Calculated properties

r2SCAN+rVV10 run on α-cristobalite SiO2(101) surface with 4.9 single silanol groups per nm², band of the bend of OH bonded to Si (the 2nd highest in wavenumber of 3 such; one mode per cell) at the reacting site before the step Mg-O-H* + HfCl4 → Mg-O-HfCl3* + HCl (earlier: MgCp2 binds at O-H and loses Cp as CpH, then H2O replaces the grafted group's Cp with OH, releasing CpH), supercell cross-section 1.6 nm² (remark: such values missed their lab check in r2SCAN+rVV10; other bonds also changed, which the equation doesn't show) finished: harmonic wavenumber = 993 cm-1, harmonic wavenumber with D in place of H = 776 cm-1